First-principles data

Formula; Symmetry; Functional; Remark; Result
Mn3S4Sc; R-3m; AM05; doubtful: it includes the strain energy of another functional's geometry; formation energy -0.77 eV per atom
Cu2HgO4Si; Pmn21; GGA-PBEsol; -; volume 11.8 Å³ per atom